Simulation summary

Within r2SCAN, La2Ru [No. 62] is found to have a plasma frequency of 2.56 eV, a rms Fermi velocity of 3.36 ×10⁵ m/s, a resistivity times mean free path of 26.5 ×10⁻¹⁶ Ω m², a lowest plasma frequency of 2.48 eV, a highest plasma frequency of 2.61 eV and a resistivity times mean free path along best axis of 24.7 ×10⁻¹⁶ Ω m². La3Al4Si2 [No. 12] was studied in r2SCAN, where its plasma frequency equals 3.17 eV, its rms Fermi velocity equals 5.32 ×10⁵ m/s, its resistivity times mean free path equals 27.0 ×10⁻¹⁶ Ω m², its lowest plasma frequency equals 2.51 eV, its highest plasma frequency equals 3.47 eV and its resistivity times mean free path along best axis equals 22.8 ×10⁻¹⁶ Ω m². Within r2SCAN, Fe6CoRh [No. 123] is found to have a plasma frequency of 5.42 eV, a rms Fermi velocity of 6.45 ×10⁵ m/s, a resistivity times mean free path of 12.6 ×10⁻¹⁶ Ω m², a lowest plasma frequency of 5.38 eV, a highest plasma frequency of 5.50 eV and a resistivity times mean free path along best axis of 12.1 ×10⁻¹⁶ Ω m². Within r2SCAN, ZrNi4Rh [No. 216] is found to have a plasma frequency of 3.14 eV, a rms Fermi velocity of 2.27 ×10⁵ m/s, a resistivity times mean free path of 12.4 ×10⁻¹⁶ Ω m² and a spin polarisation of current of -8 %. Ba8Ag3Au [No. 166] was studied in r2SCAN+rVV10, where its plasma frequency equals 1.90 eV, its rms Fermi velocity equals 3.13 ×10⁵ m/s, its resistivity times mean free path equals 44.8 ×10⁻¹⁶ Ω m², its lowest plasma frequency equals 1.71 eV, its highest plasma frequency equals 1.99 eV and its resistivity times mean free path along best axis equals 40.8 ×10⁻¹⁶ Ω m². Within r2SCAN, Sc2ZrAl2 [Cmcm] is found to have a plasma frequency of 1.67 eV, a rms Fermi velocity of 2.93 ×10⁵ m/s, a resistivity times mean free path of 56.4 ×10⁻¹⁶ Ω m², a lowest plasma frequency of 0.91 eV, a highest plasma frequency of 2.10 eV and a resistivity times mean free path along best axis of 40.6 ×10⁻¹⁶ Ω m². Within r2SCAN, LaMgCu4 [F-43m] is found to have a plasma frequency of 4.20 eV, a rms Fermi velocity of 4.84 ×10⁵ m/s and a resistivity times mean free path of 14.0 ×10⁻¹⁶ Ω m². LaYSc2 [No. 65] was studied in r2SCAN, where its plasma frequency equals 3.21 eV, its rms Fermi velocity equals 3.02 ×10⁵ m/s, its resistivity times mean free path equals 15.3 ×10⁻¹⁶ Ω m², its lowest plasma frequency equals 2.96 eV, its highest plasma frequency equals 3.45 eV and its resistivity times mean free path along best axis equals 14.0 ×10⁻¹⁶ Ω m². LaMgZnAl [F-43m] was studied in r2SCAN, where its plasma frequency equals 3.89 eV, its rms Fermi velocity equals 6.69 ×10⁵ m/s and its resistivity times mean free path equals 23.2 ×10⁻¹⁶ Ω m². Hf2CoRh [No. 123] was studied in r2SCAN, where its plasma frequency equals 4.26 eV, its rms Fermi velocity equals 4.38 ×10⁵ m/s, its resistivity times mean free path equals 12.8 ×10⁻¹⁶ Ω m², its lowest plasma frequency equals 2.16 eV, its highest plasma frequency equals 4.99 eV and its resistivity times mean free path along best axis equals 9.65 ×10⁻¹⁶ Ω m². La2YAl2 [No. 127] was studied in r2SCAN, where its plasma frequency equals 2.54 eV, its rms Fermi velocity equals 2.66 ×10⁵ m/s, its resistivity times mean free path equals 21.7 ×10⁻¹⁶ Ω m², its lowest plasma frequency equals 2.48 eV, its highest plasma frequency equals 2.67 eV and its resistivity times mean free path along best axis equals 20.4 ×10⁻¹⁶ Ω m². Mn2RhAu6 [C2/m] was studied in r2SCAN, where its plasma frequency equals 3.92 eV, its rms Fermi velocity equals 5.95 ×10⁵ m/s, its resistivity times mean free path equals 19.9 ×10⁻¹⁶ Ω m², its lowest plasma frequency equals 3.56 eV, its highest plasma frequency equals 4.42 eV and its resistivity times mean free path along best axis equals 15.9 ×10⁻¹⁶ Ω m².